At the MACE-MPA-0 (machine-learned potential) level, the NbRu₃Co₂Al₄(110) surface in P4mm (6.4 Å film) shows a surface energy per unit area of 2.01 J/m^2.
At the hybrid DFT (HSE06) level, the TaWMo₂(110) surface in P4/mmm (9.0 Å film) (remark: doubtful: it includes the strain energy of another functional's geometry) shows a surface energy per unit area of 3.30 J/m^2.